Computed values

1. TiV<sub>2</sub>Mo(110) surface (space group #225), d<sub>slab</sub> = 6.5 Å: PET-MAD-S 1.6 (machine-learned potential) surface energy 2.59 J m⁻²
2. ScNbB<sub>3</sub>(001) surface (space group #63), d<sub>slab</sub> = 7.8 Å: DFT (r2SCAN) surface energy 3.31 J m⁻²
3. WRh<sub>2</sub>(001) surface (space group #141), d<sub>slab</sub> = 11.5 Å: BEEF-vdW (remark: doubtful: it includes the strain energy of another functional's geometry) surface energy 3.15 J m⁻²
4. GaMoO<sub>4</sub>F(001) surface (space group #129), d<sub>slab</sub> = 8.0 Å: PET-MAD-S 1.6 (machine-learned potential) surface energy 0.30 J m⁻²
5. Rh4Pt5Zn (space group P4/mmm), (101) surface, 10.8 Å film: DFT (PBEsol) surface energy 2.36 J m⁻²
6. Y<sub>5</sub>InTe<sub>4</sub>(100) surface (space group #87), d<sub>slab</sub> = 9.6 Å: hybrid DFT (HSE06) (remark: doubtful: it includes the strain energy of another functional's geometry) surface energy 0.77 J m⁻²
7. Cr<sub>2</sub>InCl<sub>6</sub>(11-20) surface (space group #162), d<sub>slab</sub> = 9.3 Å: DFT (LDA) (remark: doubtful: it includes the strain energy of another functional's geometry) surface energy 0.31 J m⁻²
8. BaMgAuZn(11-20) surface (space group #160), d<sub>slab</sub> = 9.4 Å: HSE12s+SOC (remark: doubtful: it includes the strain energy of another functional's geometry) surface energy 0.66 J m⁻²
9. HgZn3S3Se (space group R3m), (11-20) surface, 3.9 Å film: DFT (PBEsol) surface energy 0.30 J m⁻²
10. VPd(001) surface (space group #129), d<sub>slab</sub> = 17.8 Å: DFT (r2SCAN) surface energy 1.78 J m⁻²
11. Au2Ag7 (space group P-62m), (10-10) surface, 13.7 Å film: hybrid DFT (HSE06) (remark: doubtful: it includes the strain energy of another functional's geometry) surface energy 0.77 J m⁻²
12. Rb<sub>3</sub>LuF<sub>6</sub>(010) surface (space group #12), d<sub>slab</sub> = 13.1 Å: r2SCAN+SOC (remark: doubtful: it includes the strain energy of another functional's geometry) surface energy 0.26 J m⁻²
13. PdIn4 (space group P4/nbm), (001) surface, 11.6 Å film: DFT (r2SCAN) (remark: doubtful) surface energy 0.49 J m⁻²
14. ScMoB<sub>2</sub>(010) surface (space group #38), d<sub>slab</sub> = 4.9 Å: rev-vdW-DF2 (remark: doubtful: it includes the strain energy of another functional's geometry) surface energy 3.36 J m⁻²
15. FrAsSe<sub>3</sub>(100) surface (space group #4), d<sub>slab</sub> = 19.8 Å: PET-MAD-S 1.6 (machine-learned potential) surface energy 0.35 J m⁻²
16. GaAl2As3 (space group P3m1), (11-20) surface, 6.0 Å film: PBEsol+D3(BJ) (remark: doubtful: it includes the strain energy of another functional's geometry) surface energy 1.08 J m⁻²
17. Zr<sub>2</sub>Ta<sub>3</sub>Ir(10-10) surface (space group #194), d<sub>slab</sub> = 9.5 Å: r2SCAN+SOC surface energy 2.52 J m⁻²
18. La<sub>5</sub>NS<sub>4</sub>(11-20) surface (space group #166), d<sub>slab</sub> = 6.0 Å: DFT (PBEsol) surface energy 1.14 J m⁻²
19. YFeGe<sub>2</sub>(11-20) surface (space group #166), d<sub>slab</sub> = 4.0 Å: DFT (PBEsol) (remark: not the ground state) surface energy 1.47 J m⁻²
20. SrV<sub>2</sub>O<sub>6</sub>(010) surface (space group #12), d<sub>slab</sub> = 3.6 Å: DFT (r2SCAN) surface energy 0.55 J m⁻²
21. HfPo(10-10) surface (space group #194), d<sub>slab</sub> = 9.6 Å: hybrid DFT (HSE06) (remark: doubtful: it includes the strain energy of another functional's geometry) surface energy 0.47 J m⁻²
22. IrPdGe<sub>2</sub>(100) surface (space group #31), d<sub>slab</sub> = 10.9 Å: DFT (r2SCAN) surface energy 1.61 J m⁻²
23. SrPdZnGa<sub>2</sub>(100) surface (space group #119), d<sub>slab</sub> = 8.7 Å: BEEF-vdW (remark: doubtful: it includes the strain energy of another functional's geometry) surface energy 0.81 J m⁻²
24. PbSnSSe(11-20) surface (space group #160), d<sub>slab</sub> = 10.5 Å: r2SCAN+rVV10 (remark: doubtful: the cells may differ in a second way, such as a distortion that only some of them made, so their differences needn't come from the stated change) surface energy 0.48 J m⁻²
25. CuZrF<sub>6</sub>(001) surface (space group #12), d<sub>slab</sub> = 4.1 Å: DFT (r2SCAN) surface energy 0.25 J m⁻²
26. Ti4TaRu (space group C2/m), (010) surface, 8.9 Å film: r2SCAN+D3(BJ)+SOC (remark: doubtful: it includes the strain energy of another functional's geometry) surface energy 2.62 J m⁻²
27. KTlSe<sub>2</sub>(100) surface (space group #140), d<sub>slab</sub> = 12.0 Å: DFT (LDA) (remark: doubtful: it includes the strain energy of another functional's geometry) surface energy 0.28 J m⁻²
28. Hf2TaGe6 (space group C222), (001) surface, 6.9 Å film: HSE03 (remark: doubtful: it includes the strain energy of another functional's geometry) surface energy 1.74 J m⁻²
29. B4P3As (space group P3m1), (11-20) surface, 6.5 Å film: optPBE-vdW (remark: doubtful: it includes the strain energy of another functional's geometry) surface energy 1.56 J m⁻²
30. ScRh<sub>6</sub>Ga<sub>5</sub>(010) surface (space group #65), d<sub>slab</sub> = 6.4 Å: DFT (PBEsol) surface energy 1.73 J m⁻²
31. ZrCoNiZn(110) surface (space group #216), d<sub>slab</sub> = 6.3 Å: hybrid DFT (HSE06) (remark: doubtful: it includes the strain energy of another functional's geometry) surface energy 1.85 J m⁻²
32. kotulskite (PdTe) (space group P63/mmc), (11-20) surface, 8.3 Å film: PET-OMAD-S (machine-learned potential) surface energy 0.62 J m⁻²